Formula & Space group & Functional & Remark & Heat of formation [eV atom⁻¹] \\
\hline
K4ZnSb2 & R-3m & DFT-HSE06 & - & -0.50 \\
In2Ru3Ta & P4/mmm & DFT-HSE06 & - & -0.41 \\
Al3NiSc3Si2 & P-62m & DFT-r2SCAN & - & -0.78 \\
Ge2N2O & Cc & DFT-PBEsol & doubtful: two programs disagree under PBEsol & -0.59 \\
CdHe2TiF6 & Fm-3m & SevenNet-l3i5 (machine-learned potential) & - & -2.38 \\
Cd2ZrO4 & Pbam & DFT-r2SCAN & - & -2.27 \\
Sn2GaZnBa & I-4m2 & SCAN+rVV10 & doubtful: it includes the strain energy of another functional's geometry & -0.47 \\
ZnHgTe2 & P3m1 & PET-OMAD-S (machine-learned potential) & - & -0.25 \\